We ran PBEsol on NiCu15 in P-6m2 (remark: without LO-TO splitting) and found that its ω_max(Γ) is 264 cm^-1. We ran HSE06 on zinc thiogallate in Fd-3m, #227 and found that its volumetric mass density is 4.232 g/cm^3, its ⟨d_NN⟩ is 2.382 Å, its cell length a is 10.15 Å and its mean distance between the sulfur site and the 4 closest atoms is 2.426 Å. Experimentally, ZnGa2S4 (phase not stated) has a density of 3.8 g/cm³ (structure assignment uncertain).